ordered Sn0.25Si0.75 (#115) was studied in DFT-LDA, where its elastic stiffness coefficient c44 equals 57.89 GPa.